DFT results

Al[CH3CH(CH2)CH3]2 adsorbate on the Al-terminated Al3Ti(110) slab by rev-vdW-DF2 (remark: some starts fell apart, so it may be short-lived) => nearest surface Ti distance from adsorbate Al 2.89 angstrom, shortest bond from adsorbate Al to surface Al 3.02 angstrom, Al–C bond distance in the adsorbate 2.02 angstrom, longest C–C bond in the adsorbed species 1.54 angstrom
Al(N(CH3)2)Br adsorbed on Al-terminated γ-TiAl(110) by rev-vdW-DF2 => nearest surface Ti distance from adsorbate Al 2.61 angstrom, shortest bond from adsorbate Al to surface Al 2.73 angstrom, nearest surface Al distance from adsorbate N 2.03 angstrom, Al–Br bond distance in the adsorbate 2.35 angstrom, Al–N bond distance in the adsorbate 1.97 angstrom, C–N bond distance in the adsorbate 1.48 angstrom